Simulation summary

DFT-HSE06 gives the hydrogen interstitial in theta-aluminum oxide (remark: shallow levels aren't counted) a maximum stable defect charge q of 1 e and a lower limit of the stable charge-state range of -1 e.